{"formula": "Ba3Zr2O6", "sg": "I4/mmm", "xc": "r²SCAN", "mean atomic volume [A^3/atom]": 17.5}
{"formula": "C24H26N4O14Zn", "sg": "P-1", "xc": "r2SCAN+rVV10", "mean atomic volume [A^3/atom]": 9.1}
{"formula": "Nb3AlN", "sg": "Cmcm, No. 63", "xc": "r²SCAN", "mean atomic volume [A^3/atom]": 14.7}
{"formula": "YZn3Sb3", "sg": "P63/mmc, No. 194", "xc": "r2SCAN+rVV10", "mean atomic volume [A^3/atom]": 25.8}
{"formula": "NiRe2O8", "sg": "C2/m, No. 12", "xc": "r2SCAN+U+rVV10", "mean atomic volume [A^3/atom]": 14.2}
{"formula": "Sr2Cu2ThSe5", "sg": "C2/m", "xc": "r2SCAN+rVV10", "mean atomic volume [A^3/atom]": 24.7}
{"formula": "ZrRh3Ga2", "sg": "P-3m1, No. 164", "xc": "r²SCAN", "mean atomic volume [A^3/atom]": 14.9}
{"formula": "AuSnSe", "sg": "Pnma, No. 62", "xc": "r2SCAN+rVV10", "mean atomic volume [A^3/atom]": 24.1}
{"formula": "Ca2AgGa12", "sg": "P4/nbm", "xc": "r²SCAN", "mean atomic volume [A^3/atom]": 19.7}
{"formula": "Hf3V3N", "sg": "Fd-3m, No. 227", "xc": "r²SCAN", "mean atomic volume [A^3/atom]": 15.6}
{"formula": "BaTi4Te8", "sg": "R-3m, No. 166", "xc": "r2SCAN+rVV10", "mean atomic volume [A^3/atom]": 33.4}
{"formula": "Sc2AuIn", "sg": "P4/mmm", "xc": "r²SCAN", "mean atomic volume [A^3/atom]": 20.9}
{"formula": "C18H26Lu2N2O20", "sg": "P-1, No. 2", "xc": "r2SCAN+rVV10", "mean atomic volume [A^3/atom]": 9.6}
{"formula": "PbYGaCl6", "sg": "P42nm", "xc": "r2SCAN+rVV10", "mean atomic volume [A^3/atom]": 30.9}
{"formula": "WNiRh2", "sg": "Pmmn, No. 59", "xc": "r²SCAN", "mean atomic volume [A^3/atom]": 13.3}
{"formula": "AgInGe2O6", "sg": "C2/c, No. 15", "xc": "r²SCAN", "mean atomic volume [A^3/atom]": 13.0}